Calculated properties

We ran r²SCAN on HSE06 geometries on Al on Sn's site next to Nb on Sn's site in rutile SnO2 (P42/mnm) (charge +1, spin 1/2, about Cs symmetry, nucleus: Sn with 6 O at 2.03 to 2.25 Å, 2.25 Å from the atom with the most spin) (remark: the isotropic part lacks core polarization) and found that its isotropic ¹¹⁹Sn hyperfine coupling a is 100 MHz and its axial ¹¹⁹Sn hyperfine coupling b (A∥ = a + 2b) is 5.34 MHz.